zinc-blende SiGe (F-43m), Pd on Si's site, an ordered alloy, charge -1, spin 1/2, about C1 symmetry, nucleus: Ge with 3 Si at 2.38 to 2.41 Å and 1 Pd at 2.42 Å, 2.42 Å from the atom with the most spin | DD-PBE0 on HSE06 geometries (remark: not the lowest state that a search found; the ground state is unsure; sensitive to the k-mesh; rough, as it's sensitive to the k-mesh; the isotropic part lacks core polarization) | isotropic ⁷³Ge hyperfine coupling a: -86.6 MHz | axial ⁷³Ge hyperfine coupling b (A∥ = a + 2b): -8.72 MHz
HF attack on a Ge(OH)3-OSiH3 cluster representing oxidized SiGe with Ge–O bond rupture in aqueous medium, 4 extra explicit H2O, [etchant] = 1 M, associative pathway | LC-ωPBE-D3(BJ)/SMD//B3LYP-D4 (remark: this method missed its lab check; the change with temperature is unreliable) | log10 of the Eyring rate per bond in s⁻¹ (80 °C, 1 mol/L of etchant): 4.5
amorphous Zr2Al2O7, reaction Al-O + H2 → Al-H + H-O of one molecule with one Al-O bond, at one 1.86 Å bond picked for a low transition state, with the attacked Al bonded to 5 O, and the leaving O to 2 Al and 2 Zr at angles of 90°, 132° and 140° to the bond | PBE0-D3(BJ) on r2SCAN+rVV10 geometries (remark: not checked against measurements; a learned potential made the glass; the search is unsure in glasses with a metal) | energy of the molecule beside the bond before it reacts (relative to the free gas and the empty glass): 0.79 eV
wurtzite gallium nitride (#186), As substituting for N next to a Li interstitial defect, ground-state structure at each charge state q | HSE06 (remark: the pair may not be bound; not checked against measurements) | lowest principal value of the elastic dipole (positive if it expands the crystal) (charge +2, Fermi level at the valence band top): 25.6 eV | middle principal value of the elastic dipole (positive if it expands the crystal) (charge +2, Fermi level at the valence band top): 27.7 eV | highest principal value of the elastic dipole (positive if it expands the crystal) (charge +2, Fermi level at the valence band top): 30.3 eV
gaseous Pt(CO)2(thf), name: dicarbonyl(tetrahydrofuran)platinum | PBE0-D3(BJ)//ωB97X-D3(BJ) (remark: not checked against measurements) | vertical ionization energy: 8.39 eV | adiabatic ionization energy: 7.37 eV | vertical electron affinity: 0.36 eV | adiabatic electron affinity (the anion is in loosely held pieces): 1.10 eV | anion vertical detachment energy (the anion is in loosely held pieces): 1.40 eV
reaction Al(CH3CH(CH2)CH3)2(EtCp)* → Al(CH3CH(CH2)CH3)2* + (EtCp)* on Al-terminated Ni2Al3(10-11) | harmonic transition-state theory on r2SCAN+rVV10//rev-vdW-DF2 (remark: the same calculation in rev-vdW-DF2 missed its lab check on barriers) | log10 of the backward rate constant in s⁻¹ (300 °C, per site at unit coverages): 4.3 | log10 of the reaction probability per collision from the gas (300 °C): 0.0
amorphous In-Ga-Zn oxide (In:Ga:Zn = 4:1:1), O atom (bonded to 2 In and 1 Ga at 1.91 to 2.11 Å), defect-free, quenched sample 5 | r2SCAN with semicore states (remark: such values missed their lab check; a learned potential made the glass) | quadrupole coupling C_Q of ¹⁷O: 4.34 MHz
α-cristobalite SiO2(101) with 4.9 single silanols per nm², reaction Y-O-H* + InMe3 → Y-O-InMe2* + CH4 (next cycle's ligand exchange; following O-H* + YCp3 → O-Y(C5H5)2* + CpH and then O-Y(C5H5)2* + H2O → O-Y(C5H5)(OH)* + CpH and then O-Y(C5H5)(OH)* + H2O → O-Y(OH)2* + CpH; the grafted Y is bonded to three O and one OH of the surface), 1.63 nm² cell | HSE06-D3(BJ)//r2SCAN+rVV10 (remark: a surface group had already gained or lost an atom, unlike in the equation; the reference surface relaxed to a lower form; the starting fragment isn't quite the equation's) | lowest unoccupied level of the slab (after the step, with any gaseous product gone, relative to vacuum): -1.61 eV